The (100) surface of BeGeP4SnZn (#82) (13.5 Å thick layer) was studied in HSE06, where its electron affinity equals 4.71 eV.
The (11-20) surface of SnCdTe2 (R-3m) (8.9 Å film) was studied in optB86b-vdW, where its electron affinity equals 4.42 eV.
Within PBE, the (010) surface of Si3Ge2Sn (Imm2) (4.0 Å film, hydrogen-capped) is found to have an electron affinity of 3.06 eV.
The (11-20) surface of PbSnTe2 (#166) (4.5 Å thick layer) was studied in PBE, where its electron affinity equals 3.71 eV.
A slab model of the (110) surface of As2GeZn (about 8 Å thick, with bismuth in place of the outermost arsenic) was studied in LAK, where its electron affinity equals 4.15 eV.
Within PBE+D3(BJ), a two-dimensional crystal of BiInSb2Te6 (#8) (2L) (remark: doubtful) is found to have an electron affinity of 4.52 eV.
Within PBE+D3(BJ), a two-dimensional crystal of SSeSn (#12) (2L) is found to have an electron affinity of 5.27 eV.
Within HSE06, the (111) surface of Ba2Si (Fm-3m) (18.5 Å film) (remark: doubtful: the step to a band edge, which was taken from another method's bands, may not hold here) is found to have an electron affinity of 1.60 eV.
Within PBE0@PBE, the (010) surface of ordered Cd0.25Zn0.75O (#8) (5.0 Å thick layer) is found to have an electron affinity of 4.06 eV.
The (11-20) surface of AlInMgO4 (#160) (5.0 Å thick layer) was studied in PBE0, where its electron affinity equals 3.13 eV.
Within PBEsol+D3(BJ), the (010) surface of Mg3SSe5Zn3 (#8) (18.5 Å thick layer) is found to have an electron affinity of 4.12 eV.
Within rev-vdW-DF2, the (11-20) surface of SnGe4Si (P3m1) (8.3 Å film, hydrogen-capped) is found to have an electron affinity of 3.85 eV.
The (10-10) surface of wurtzite MgO (5.7 Å thick layer) was studied in HSE03, where its electron affinity equals 2.37 eV. Experiment gives MgO (Fm-3m) an electron affinity of 1 eV.
The (110) surface of ordered Sc0.6In0.4N (#139) (6.8 Å thick layer) was studied in LDA, where its electron affinity equals 3.73 eV.
The (001) surface of rutile HfO2 (P42/mnm) (4.9 Å film) was studied in PBE, where its electron affinity equals 2.25 eV. When HfO2 (phase not stated) is measured, the electron affinity is 2.7 eV.
The (001) surface of PbCl2-type BaF2 (4.0 Å thick layer) was studied in HSE03, where its electron affinity equals 1.16 eV.
The (100) surface of alpha-PbO2-type GeO2 (Pbcn) (8.8 Å film) was studied in PBE+D3, where its electron affinity equals 6.71 eV.
Within HSE06@PBE, a two-dimensional crystal of ordered GaSe0.75S0.25 (#8) (2L) (remark: doubtful) is found to have an electron affinity of 3.42 eV.
A two-dimensional crystal of ordered GeS0.5Se0.5 (#11) (1 monolayer) was studied in rev-vdW-DF2, where its electron affinity equals 3.50 eV.
The (010) surface of Al4PAs3 (Cm) (7.9 Å film) was studied in r2SCAN, where its electron affinity equals 3.73 eV.
Within HSEsol, the (10-10) surface of wurtzite GaSb (P63mc) (14.9 Å film) is found to have an electron affinity of 3.92 eV. In experiments on GaSb (cubic, F-43m), the electron affinity is 4.06 eV (300 K).
Within PW91, the (110) surface of zinc-blende GaN (6.4 Å thick layer) is found to have an electron affinity of 4.29 eV. When GaN (wurtzite, P63mc) is measured, the electron affinity is 4.1 eV (298 K).
Within r2SCAN, S-site As in a sheet of Cu2S4W (6.25% As doping) (remark: doubtful) is found to have an electron affinity of 5.31 eV.
Within PBE, the (110) surface of F6Rb2Si (#225) (9.2 Å thick layer) is found to have an electron affinity of 1.63 eV.